DFT results

Q: What does GFN1-xTB (tight binding) give for NbW3S7Se (P3m1) (-1.5% biaxial strain in the (0001) plane)?
A: The N(E) within ~0.4 eV of E_F is 0.330 states/eV per atom.

Q: What does rev-vdW-DF2 give for ZrW2MoSe3S5 (Pm) (+1% uniaxial strain along [100])?
A: The N(E) within ~0.4 eV of E_F is 0.311 states/eV per atom, the strain energy per atom is 0.984 meV per atom and the uniaxial stress (tension positive) is 1.633 GPa.

Task: estimate the PBEsol result for η-TiNi3 (P63/mmc).
Answer: N(E) within ~0.4 eV of E_F 0.291 states/eV per atom

Q: What does PBEsol give for Al6W5Ru (Immm)?
A: The N(E) within ~0.4 eV of E_F is 0.696 states/eV per atom.

Q: What does r²SCAN give for Co3PtPd (R3m, no. 160) (magnetic moments reversed on every other (11-20) plane)?
A: The N(E) within ~0.4 eV of E_F is 0.948 states/eV per atom and the maximum local spin moment is 2.006 Bohr magnetons.

Task: estimate the HSE06 result for Ti3VC2P2 (P-3m1, no. 164).
Answer: N(E) within ~0.4 eV of E_F 0.325 states/eV per atom

Q: What does MS-B86bl give for Pb6Cd2TeSSe6 (I4mm, no. 107)?
A: The N(E) within ~0.4 eV of E_F is 0.054 states/eV per atom.

Q: What does PBEsol give for Hg3SnPb2As3Sb3 (Cm, no. 8)?
A: The N(E) within ~0.4 eV of E_F is 0.185 states/eV per atom, the shear modulus (VRH average) is 13.14 GPa, the aggregate Young's modulus Y (VRH) is 35.80 GPa, the Poisson's ratio (Hill) is 0.362, the polycrystalline longitudinal elastic wave velocity v_l is 2.850 km s⁻¹ and the polycrystalline shear wave velocity is 1.325 km s⁻¹.

Q: What does PBEsol give for ZrAuPb (Pnma) (on the lattice of ZrAuSn)?
A: The N(E) within ~0.4 eV of E_F is 0.416 states/eV per atom.

Q: What does LDA give for Mg3IrO6 (R-3)?
A: The N(E) within ~0.4 eV of E_F is 0.612 states/eV per atom.

Q: What does optB88-vdW give for Zr2MnCu (Immm, no. 71) (under biaxial strain of -3% in the (001) plane)?
A: The N(E) within ~0.4 eV of E_F is 0.862 states/eV per atom.

Task: estimate the GFN1-xTB (tight binding) result for NbW3S3Se5 (P3m1).
Answer: N(E) within ~0.4 eV of E_F 0.354 states/eV per atom

Q: What does mBEEF give for Sc5HfN5 (C2/m, no. 12)?
A: The N(E) within ~0.4 eV of E_F is 0.284 states/eV per atom.

Q: What does PBEsol give for Mo5Al3 (I4/mcm, no. 140) (P = 4 GPa)?
A: The N(E) within ~0.4 eV of E_F is 0.597 states/eV per atom.

Q: What does r2SCAN+SOC give for U4B3C5 (Pmm2, no. 25) ([100] axis strained uniaxially by +3.6%)?
A: The N(E) within ~0.4 eV of E_F is 1.369 states/eV per atom.

Task: estimate the r²SCAN result for YZrTiNi9 (R3m, no. 160) (under biaxial strain of -2% in the (0001) plane).
Answer: N(E) within ~0.4 eV of E_F 1.001 states/eV per atom, strain energy per atom 11.57 meV per atom and mean in-plane stress (negative in compression) -7.509 GPa

Q: What does GFN1-xTB (tight binding) give for HfTi3Se8 (C2/m, no. 12) (remark: doubtful: it relaxed to a cell whose proportions differ from the given one's by over 8%)?
A: The N(E) within ~0.4 eV of E_F is 1.636 states/eV per atom.

Task: estimate the PBEsol result for Y2CoGa8 (P4/mmm, no. 123).
Answer: N(E) within ~0.4 eV of E_F 0.343 states/eV per atom

Q: What does r²SCAN give for SrMn2N3 (Cmcm, no. 63) (-2.25% biaxial strain in (010), no Poisson relaxation)?
A: The N(E) within ~0.4 eV of E_F is 0.585 states/eV per atom, the strain energy per atom is 7.313 meV per atom and the mean in-plane stress (negative in compression) is -2.975 GPa.

Q: What does HSE06 give for TaTiSi4 (P2/c) (-0.75% biaxial strain in the (100) plane)?
A: The N(E) within ~0.4 eV of E_F is 0.219 states/eV per atom, the strain energy per atom is 1.945 meV per atom and the mean in-plane stress (negative in compression) is -3.045 GPa.

Q: What does r²SCAN give for NbTa5Mo6 (Immm, no. 71) (P = 9 GPa)?
A: The N(E) within ~0.4 eV of E_F is 0.671 states/eV per atom.

Task: estimate the MS0 result for ZrTiMo2Si2 (Pmn2_1, no. 31).
Answer: N(E) within ~0.4 eV of E_F 0.461 states/eV per atom

Q: What does LDA give for ZrSnS3Se (Cm, no. 8)?
A: The N(E) within ~0.4 eV of E_F is 0.216 states/eV per atom.

Q: What does WC give for niobium mononitride (Cmcm, no. 63) (at the lattice parameters of MoN)?
A: The N(E) within ~0.4 eV of E_F is 0.330 states/eV per atom.

Q: What does r²SCAN give for Zr2W3TiC6 (P4mm, no. 99) (under biaxial strain of +2% in the (100) plane)?
A: The N(E) within ~0.4 eV of E_F is 0.365 states/eV per atom, the strain energy per atom is 14.80 meV per atom and the mean in-plane stress (negative in compression) is 10.89 GPa.

Task: estimate the HSE06 result for Mo7Co6 (R-3m, no. 166).
Answer: N(E) within ~0.4 eV of E_F 0.580 states/eV per atom

Q: What does PBEsol give for Pd2B (Pnnm, no. 58) (P = 4 GPa)?
A: The N(E) within ~0.4 eV of E_F is 0.258 states/eV per atom.

Task: estimate the PBEsol result for Sc3Co2Zn (P4/mmm, no. 123) (magnetic moments reversed on every other (110) plane).
Answer: N(E) within ~0.4 eV of E_F 0.617 states/eV per atom, near-E_F spin polarization 5.27 %, maximum local spin moment 0.297 Bohr magnetons and energy difference ΔE relative to the calculation started from ferromagnetic (FM) order 5.91 meV per Co atom

Q: What does BEEF-vdW give for Ga5AlN3P3 (P3m1) (on the lattice of Ga5AlN3As3)?
A: The N(E) within ~0.4 eV of E_F is 0.085 states/eV per atom.

Q: What does PBEsol give for Sb5B2P5As2 (Imm2, no. 44) (at the lattice parameters of In5B2P5As2)?
A: The N(E) within ~0.4 eV of E_F is 0.413 states/eV per atom.

Task: estimate the SOGGA result for Fe6Al2GaB6 (C2/m).
Answer: N(E) within ~0.4 eV of E_F 0.490 states/eV per atom, near-E_F spin polarization -9.74 % and maximum local spin moment 1.260 Bohr magnetons

Q: What does AM05 give for In4SeS (R-3m, no. 166) (P = 1 GPa)?
A: The N(E) within ~0.4 eV of E_F is 0.344 states/eV per atom.